DFT results

formula, space group, system, theory, remark, result
tetragonal BaAl2Ge2, I4/mmm, "(100) facet, 8.5 Å film", DFT-r2SCAN, doubtful, electronic density of states near the Fermi level (within about 0.2 eV) 0.317 states/eV per atom
RhNi3, I4/mmm, "(100) surface, 5.3 Å film", HSEsol, "doubtful: the cells may be in different spin or electronic states, so their differences needn't come from the stated change", electronic density of states near the Fermi level (within about 0.2 eV) 0.224 states/eV per atom; spin polarization around the Fermi energy -4.67 %; largest atomic spin magnetic moment 1.101 μ_B
tetragonal Co3PdNi2, P4/mmm, "(110) facet, 7.1 Å film", DFT-HSE06, "doubtful: the cells may be in different spin or electronic states, so their differences needn't come from the stated change", electronic density of states near the Fermi level (within about 0.2 eV) 0.193 states/eV per atom; largest atomic spin magnetic moment 2.416 μ_B
trigonal YGa3Al2, P-3m1, "(11-20) facet, 6.8 Å film", vdW-DF-C09, doubtful, electronic density of states near the Fermi level (within about 0.2 eV) 0.444 states/eV per atom
cubic Rh2NiGe, Fm-3m, "(110) facet, 6.2 Å film", SOGGA, -, electronic density of states near the Fermi level (within about 0.2 eV) 1.176 states/eV per atom; spin polarization around the Fermi energy -36.33 %; largest atomic spin magnetic moment 0.726 μ_B
monoclinic cobalt(II) pyrovanadate, C2/m, "(110) facet, 9.8 Å film", DFT-PBEsol, -, electronic density of states near the Fermi level (within about 0.2 eV) 0.574 states/eV per atom; spin polarization around the Fermi energy -100 %; largest atomic spin magnetic moment 2.442 μ_B
rhombohedral SrPd2Al, R-3m, -, optPBE-vdW, -, electronic density of states near the Fermi level (within about 0.2 eV) 0.458 states/eV per atom; Fermi-surface average of vF 6.347 10⁵ m/s
orthorhombic Fe3Al2B2, Cmmm, "(100) facet, 5.8 Å film", DFT-HSE06, -, electronic density of states near the Fermi level (within about 0.2 eV) 0.282 states/eV per atom; spin polarization around the Fermi energy -3.85 %; largest atomic spin magnetic moment 2.846 μ_B
trigonal Rh3NiAl6, P3m1, -, WC, -, electronic density of states near the Fermi level (within about 0.2 eV) 0.504 states/eV per atom
MgHf4N5, -, "thin (001)-oriented layer, about 9 Å thick ({100} on the underlying cubic axes)", DFT-PBEsol, -, electronic density of states near the Fermi level (within about 0.2 eV) 0.169 states/eV per atom
tetragonal YbFe2Ge2, I4/mmm, "(100) facet, 3.9 Å film", DFT-HSE06, -, electronic density of states near the Fermi level (within about 0.2 eV) 0.418 states/eV per atom; spin polarization around the Fermi energy 25.89 %
trigonal IrCu3Al6, P3m1, -, OFR2, -, electronic density of states near the Fermi level (within about 0.2 eV) 0.175 states/eV per atom
VNi2Al, P4/mmm, "(110) surface, 5.6 Å film", DFT-PBEsol, -, electronic density of states near the Fermi level (within about 0.2 eV) 0.916 states/eV per atom
tetragonal Pt4Zn3Ga, I4/mmm, "(100) facet, 6.0 Å film", DFT-HSE06, -, electronic density of states near the Fermi level (within about 0.2 eV) 0.273 states/eV per atom
tetragonal Ca3Ag2Zn, P4/mmm, "(101) facet, 13.8 Å film", r²SCAN+SOC, -, electronic density of states near the Fermi level (within about 0.2 eV) 0.615 states/eV per atom
SrAuP, I41md, "(100) surface, 10.7 Å film", SG4, -, electronic density of states near the Fermi level (within about 0.2 eV) 0.267 states/eV per atom
RuIr4, I4/m, "(110) surface, 4.3 Å film", DFT-r2SCAN, -, electronic density of states near the Fermi level (within about 0.2 eV) 1.903 states/eV per atom
tetragonal CaPd4P2, P42/mnm, "(001) facet, 7.4 Å film", r²SCAN+D3(BJ), -, electronic density of states near the Fermi level (within about 0.2 eV) 0.847 states/eV per atom
orthorhombic NiCu, Pnma, "(100) facet, 7.0 Å film", HSEsol, -, electronic density of states near the Fermi level (within about 0.2 eV) 0.240 states/eV per atom; spin polarization around the Fermi energy 0.51 %; largest atomic spin magnetic moment 0.973 μ_B
monoclinic CaAgGe2, P21/m, -, DFT-PBEsol, -, electronic density of states near the Fermi level (within about 0.2 eV) 0.254 states/eV per atom
BaPt2GeBi, P21/m, "(010) surface, 7.0 Å film", DFT-PBEsol, -, electronic density of states near the Fermi level (within about 0.2 eV) 0.593 states/eV per atom
ScPdSi, -, "(11-20) film, about 11 Å thick (on the ordered crystal's own axes), with Au for the outermost Pd", DFT-r2SCAN, -, electronic density of states near the Fermi level (within about 0.2 eV) 0.497 states/eV per atom
hexagonal Y3Ni2AuIn3, P-62m, "(10-10) facet, 13.0 Å film", DFT-PBEsol, doubtful, electronic density of states near the Fermi level (within about 0.2 eV) 0.796 states/eV per atom
monoclinic Fe4Pt2Pd3, C2/m, "(100) facet, 16.0 Å film", DFT-HSE06, -, electronic density of states near the Fermi level (within about 0.2 eV) 0.335 states/eV per atom; largest atomic spin magnetic moment 3.594 μ_B